Simulation summary

Compound  Space group  Case  Theory  Result
NbWS₄  -  two-dimensional crystal  r2SCAN meta-GGA  mean density of states in a window of roughly ±0.2 eV centred on EF 0.391 states/eV per atom
Mg₂ScTa  No. 25  under biaxial strain of +1.6% in the (001) plane  DFT (PBEsol)  mean density of states in a window of roughly ±0.2 eV centred on EF 0.918 states/eV per atom; elastic strain energy 2.872 meV atom⁻¹; average in-plane stress (tensile positive) 1.759 GPa